DFT results

r2SCAN+rVV10 gives Br1 Gd1 I2 [C2/m] a nearest neighbours (Gd–Br) of 2.83 Å and a nearest neighbours (Gd–I) of 3.05 Å.